Calculated properties

When a neutral Ge interstitial in RbGeO6I (P312, No. 149) (27-atom simulation cell) is calculated with HSE, the max. displacement of host atoms is 2.287 angstrom.